Simulation summary

Task: estimate the PBEsol result for Cl on the Al site at the coincidence interface between IrAl(110) and Ta-terminated TaN(0001) in the WC structure (one solute atom per 1.14 nm², with TaN strained -0.4% and -4.2% to fit a 9:16 surface-cell match at 5.9° rotation) (remark: the same calculation in r2SCAN missed its lab check; an idealized interface, with no sites tried inside the TaN; the conductor would break within itself first).
Answer: Rice-Wang change in the work of separation per solute atom (negative if embrittling) (solute on the TaN fracture surface) -2.90 eV